Simulation summary

Ba2SrHfTi2O9 (Cmmm) / MACE-MPA-0 (machine-learned potential) (remark: doubtful: the cell and its end members may not have kept one structure) / E_mix (ref. Ba2SrTi3O9 and Ba2SrHf3O9, both Cmmm) 9.199 meV atom⁻¹